* AgAlTe2 in I-42d, uniaxial [110] strain of -0.8%: HLE16 average ε∞ 6.197, orientationally averaged refractive index in the long-wavelength limit 2.489
* Be2Cd3Se5 in R3m: r²SCAN wavenumber of the lowest-lying optical phonon at the Brillouin zone centre (negative if imaginary) 22.73 cm^-1
* Mg2Pb3S3Se2 in R-3m, (10-10) in-plane biaxial strain of +1%: MACE-MPA-0 (machine-learned potential) average volume per atom 24.9 Å^3/atom
* TaNbAsP in Pc: r²SCAN shortest P–neighbor distance in the first coordination shell 2.547 Å, longest P bond length in the first coordination shell 2.602 Å